DFT results

DFT (r2SCAN) run on Sr3Pd7In2 in R-3m finished: states at the Fermi level per eV per atom of its element (Sr 4d) = 0.31, states at the Fermi level per eV per atom of its element (Pd 4d) = 0.22, states at the Fermi level per eV per atom of its element (In 5s) = 0.072, states at the Fermi level per eV per atom of its element (In 5p) = 0.53
DFT (r2SCAN) run on tetragonal Sc4PSe3 in I4/mmm, No. 139 finished: electrons per atom (filled shells, Sc 3d) = 1.9, band centre from the Fermi level (filled shells, Sc 3d) = -3.35 eV, electrons per atom (filled shells, P 3p) = 4.1, band centre from the Fermi level (filled shells, P 3p) = -3.65 eV, electrons per atom (filled shells, Se 4p) = 4.8, band centre from the Fermi level (filled shells, Se 4p) = -5.17 eV
DFT (r2SCAN) run on rhombohedral Ga2Au4Zr in R-3m, No. 166 finished: interband ε2 (0.5 eV) = 104, interband ε2 (0.75 eV) = 59, interband ε2 (1 eV) = 39, interband ε2 (1.25 eV) = 25, interband ε2 (1.5 eV) = 16, interband ε2 (2 eV) = 14
DFT (r2SCAN) run on orthorhombic RuSb in Pnma, No. 62 finished: electrons per atom (filled shells, Ru 4d) = 7.6, band centre from the Fermi level (filled shells, Ru 4d) = -2.08 eV, electrons per atom (filled shells, Sb 5s) = 1.5, band centre from the Fermi level (filled shells, Sb 5s) = -10.01 eV, electrons per atom (filled shells, Sb 5p) = 3.1, band centre from the Fermi level (filled shells, Sb 5p) = -3.87 eV
r²SCAN shifted to the HSE06 gap run on tetragonal NpLiS2 in I4_1/amd, No. 141 finished: refractive index at 589 nm (across c) = 1.98, refractive index at 589 nm (along c) = 2.68
DFT (r2SCAN) run on cubic NbGdBa2O6 in Fm-3m, No. 225 finished: Curie temperature = 0.98 K, mean field temperature = 1.2 K, Curie Weiss temperature = 1.2 K, magnon bandwidth = 0.13 meV, spin wave stiffness = 0.52 meV Å², exchange stiffness = 0.01 pJ/m
DFT (r2SCAN) run on monoclinic NaTi2O6As in C2/c, No. 15 finished: nearest neighbours (Ti–O) = 1.76 Å, nearest neighbours (As–O) = 1.79 Å, nearest neighbours (Na–O) = 2.31 Å
DFT (r2SCAN) run on orthorhombic PtPdSrP in Imm2, No. 44 finished: calculated band gap = 0.00 eV
GW (G₀W₀@r²SCAN) run on Ba(SCN)2 in C2/c finished: calculated least direct gap = 6.70 eV, quasiparticle weight at valence top = 0.79, quasiparticle weight at conduction bottom = 0.82, calculated band gap with spin-orbit coupling = 6.69 eV, calculated least direct gap with spin-orbit coupling = 6.71 eV
hybrid DFT (HSE06) run on monoclinic Hg3K2Br8 in C2/m, No. 12 finished: calculated band gap = 3.37 eV
DFT (r2SCAN) run on rhombohedral Ga6IrCoBa2 in R-3m, No. 166 finished: reflectance (450 nm) = 50 %, reflectance (550 nm) = 50 %, reflectance (633 nm) = 50 %, reflectance (650 nm) = 51 %
DFT (r2SCAN) run on orthorhombic MnTiSi in Pnma, No. 62 finished: bulk modulus = 130 GPa
r²SCAN+rVV10 run on monoclinic CeK2Br4F2 in C2/m, No. 12 finished: volume = 28.1 Å³/atom
DFT (r2SCAN) run on K2Pd3PaS6 in Fmmm finished: nearest neighbours (Pd–S) = 2.37 Å, nearest neighbours (Pa–S) = 2.69 Å, nearest neighbours (K–S) = 3.19 Å
DFT (r2SCAN) run on hexagonal In3IrY3Si2 in P-62m, No. 189, 193Ir Mössbauer spectrum finished: isomer shift against Ir metal (Ir) = 0.04 mm/s
r²SCAN+rVV10 run on rhombohedral Ba2NCl in R-3m, No. 166 finished: electron density of states mass = 1.3 m_e, effective density of conduction states at 300 K = 3.8e+19 per cm³, distance to the next conduction band = 2.55 eV, hole mass = 2.1 m_e, hole density of states mass = 5.4 m_e, effective density of valence states at 300 K = 3.1e+20 per cm³
DFT (r2SCAN) run on WN2 in Fd-3m finished: shear modulus = 28.2 GPa, Young's modulus = 78.9 GPa, Poisson ratio = 0.40, density = 4.58 g/cm³, hydrostatic bulk modulus = 131 GPa, universal anisotropy index = 0.25; vs measured: WN2 (hexagonal): density = 7700 kg/m³
DFT (r2SCAN) run on hexagonal Ba7BrClF12 in P-6, No. 174 finished: nearest neighbours (Ba–F) = 2.55 Å, nearest neighbours (Ba–Cl) = 3.33 Å, nearest neighbours (Ba–Br) = 3.41 Å
r²SCAN+U run on monoclinic Cr3AlCa6Si6O24 in C2/c, No. 15 finished: effective density of valence states at 300 K = 4.9e+20 per cm³, distance to the next valence band of its spin = 0.00 eV, distance to the valence top of the other spin = 0.05 eV
r²SCAN+U+rVV10 run on trigonal VInPbCl6 in P312, No. 149 finished: calculated least direct gap = 0.77 eV, calculated band gap with spin-orbit coupling = 0.76 eV
DFT (r2SCAN) run on rhombohedral TcFrF6 in R-3m, No. 166 finished: magnetisation = 0.15 T
r²SCAN+rVV10 run on RbTlZrBr6 in P-31c finished: mean Bader charge (Rb) = 0.86 e, mean Bader charge (Tl) = 0.72 e, mean Bader charge (Zr) = 2.28 e, mean Bader charge (Br) = -0.65 e
r²SCAN+U run on Ca2CrMoO6 in P21/c finished: bulk over shear modulus = 1.99, longitudinal sound speed = 8.00 km/s, transverse sound speed = 4.39 km/s, mean sound speed = 4.90 km/s, Debye temperature = 650 K, minimum lattice thermal conductivity = 1.9 W/(m K)
r²SCAN+U run on rhombohedral NiCdLi2F6 in R3, No. 146 finished: nearest neighbours (Li–F) = 1.91 Å, nearest neighbours (Ni–F) = 2.01 Å, nearest neighbours (Cd–F) = 2.18 Å